Simulation summary

| compound | system | functional | remark | minimum segregation energy over all sites, relative to a substitutional site in bulk TiSi2 (negative if bound) [eV] |
|---|---|---|---|---|
| Ti_Si at the (101) twin boundary in C54 TiSi2 | one antisite atom per 0.80 nm², with a the shortest axis and c the longest | DFT-r2SCAN | not checked against measurements | -0.68 |